Simulation summary

- reactant complex of the gas-phase ligand exchange Ni(acac)2 + SiH3N(CH3)2 → Ni(N(CH3)2)(acac) + SiH3OC(CH3)(CHC(CH3)(O)), triplet; acac: acetylacetonate: ωB97X-D3(BJ) Si-O internuclear distance for the bond formed in going from reactants to products 2.95 Å, MBO of the Si–O bond that forms in the reaction 0.04